[Cu(HO2)2(H2O)3] species in an aqueous medium, square pyramidal, doublet, ligand bound by 2 O, protonated at O ×2; ligand, in any protonation state: peroxide by B3LYP-D4/C-PCM with no outer waters → bond length between Cu and the ligand O atom 1.949 Å, min. Cu–water bond length 2.060 Å, maximum Cu–O(water) bond length 2.385 Å